| compound | case | theory | remark | ¹⁷O QCC (C_Q) [MHz] |
|---|---|---|---|---|
| low-density amorphous structure of InGaZnO4 at 4.75 grams per cubic centimetre | O atom (bonded to 2 In, 1 Ga and 1 Zn; 2.79 Å from the defect) at an O vacancy holding one H (charge +1; as H on metal; the missing O was bonded to 2 In, 1 Ga and 1 Zn; nearest metals Ga at 2.0 Å, In at 2.0 Å, In at 2.5 Å, Zn at 2.8 Å and Zn at 3.5 Å) | HSE06 on r2SCAN geometries | such values missed their lab check; a learned potential made the glass; the sign means little, as η is near 1 | 3.66 |